monoclinic HfO$_{2}$(-111) hydroxylated to 2.3 bridged and 2.3 terminal OH groups/nm², surface Hf atom (bonded to 6 O, and to Se of the adsorbate; 1.8 Å below the adsorbate-free surface's top heavy atom) beside intact adsorbed H2Se, coverage 0.76 per nm²; r²SCAN ΔSCF on r²SCAN+rVV10 geometries (remark: its lab check passed, but had no case like this; its calibration, in a metal, may not carry over; at best metastable, as a reacted form is lower; less sure for a transition metal in a compound); core-level Hf 4f7/2 binding energy (from the vacuum level of the adsorbate-free surface, calibrated to one measured line) 21.46 eV